Compound  Symmetry  Case  Method  net spin magnetisation per cell [μB]  Maximum spin magnetic moment on a single atom [μB]
trigonal Al2GaP3  P3m1, No. 156  neutral point defect V_Al (site 1 of 2), 24-atom host supercell  LDA  1.062  0.315